GGA-PBE gives a 2D sheet of Ge2SSe (both in-plane lattice constants changed by -1.2%) an ionization potential of 4.55 eV.

r²SCAN predicts that a 2D sheet of GeSb2STe3 (uniaxial strain of +1.6% parallel to the shortest primitive vector) (remark: doubtful) has an electron affinity (EA) of 4.21 eV.

GGA-PBEsol gives monoclinic Si4GeSn3 [P2] (+2.25% shear, axes [001] and [010]) a N(E) within ~0.2 eV of E_F of 0.044 states/eV per atom, an E_strained − E_unstrained of 1.836 meV/atom and a tangential stress of 1.036 GPa.

PET-OMat-S (machine-learned potential) gives monoclinic Si3C2Ge [Pm] an atomic volume of 13.5 Å³/atom.